First-principles data

We ran r2SCAN on W at the Σ5 (310)[001] symmetric tilt grain boundary in fcc Cu (substituting for Cu 2.1 Å from the boundary plane, one solute atom per 0.81 nm²) (remark: this method missed its lab check) and found that its segregation energy from a substitutional site in bulk Cu (negative if bound) is -0.35 eV.